Calculated properties

At the DD-r2SCAN level, Nb on Hf's site next to a vacancy of O in monoclinic HfO2 (P21/c) (on the O site with 4 Hf neighbours at a mean 2.20 Å, net spin 0 μB at charge +1 and 1 μB at charge 0) (remark: such barriers missed their lab check, and real ones can be far lower) shows a classical barrier to electron trapping by the defect in charge state +1, from configuration-coordinate curves of 0.67 eV and an activation barrier for capture of an electron at charge +1, Marcus model of 0.61 eV.
At the DD-r2SCAN level, the H_i–O_i pair in alpha-quartz SiO2 (spin state with total moment 1 μB for defect charge 0 and 0 μB for defect charge -1, metastable form of the defect at charge -1) (remark: from an extrapolated curve; such barriers missed their lab check, and real ones can be far lower) shows a ΔE_b for hole capture, q = -1 (classical, from potential energy curves along the configuration coordinate) of 2.34 eV.
According to DD-r2SCAN, the Be_Si–H_i pair in 4H-SiC (at the k site of the Si sublattice, magnetization 1 μB (charge state 0) and 0 μB (charge state -1), metastable geometry in charge state -1) (remark: from an extrapolated curve; such barriers missed their lab check, and real ones can be far lower) has a ΔE_b for hole capture, q = -1 (classical, from potential energy curves along the configuration coordinate) of 0.03 eV and a Marcus hole-capture barrier, q = -1 of 0.00 eV.
At the DD-r2SCAN level, the Pt_Ga defect in InGaZnO4 (P2/m, no. 10) (no cation disorder, net spin moment per supercell 0 μB in charge state +1 and 1 μB in charge state 0) (remark: a lower electronic state was found; such barriers missed their lab check, and real ones can be far lower) shows a classical barrier to electron trapping by the defect in charge state +1, from configuration-coordinate curves of 0.32 eV, an activation barrier for capture of an electron at charge +1, Marcus model of 0.29 eV, a ΔE_b for hole capture, q = 0 (classical, from potential energy curves along the configuration coordinate) of 0.08 eV and a Marcus hole-capture barrier, q = 0 of 0.07 eV.
According to HSE06, the Ir_i defect in wurtzite GaN (P6_3mc, no. 186) (total spin moment of 1 μB in the 0 charge state and 0 μB in the -1 charge state) (remark: such barriers missed their lab check, and real ones can be far lower) has a classical barrier to electron trapping by the defect in charge state 0, from configuration-coordinate curves of 0.00 eV, an activation barrier for capture of an electron at charge 0, Marcus model of 0.00 eV and a Marcus hole-capture barrier, q = -1 of 1.72 eV.
According to DD-r2SCAN, the V_Si–V_Si pair in Si-I (total spin moment of 1 μB in the -1 charge state and 0 μB in the -2 charge state) (remark: the spin is unsure; may be a broken-symmetry spin state; from an extrapolated curve; such barriers missed their lab check, and real ones can be far lower) has a classical barrier to electron trapping by the defect in charge state -1, from configuration-coordinate curves of 0.01 eV and a ΔE_b for hole capture, q = -2 (classical, from potential energy curves along the configuration coordinate) of 1.84 eV.
According to HSE06, the Pt_i defect in β-Si3N4 (total spin moment of 0 μB in the 0 charge state and 1 μB in the -1 charge state) (remark: one charge is never the lowest (negative U); such barriers missed their lab check, and real ones can be far lower) has a classical barrier to electron trapping by the defect in charge state 0, from configuration-coordinate curves of 0.05 eV, an activation barrier for capture of an electron at charge 0, Marcus model of 0.05 eV and a Marcus hole-capture barrier, q = -1 of 2.31 eV.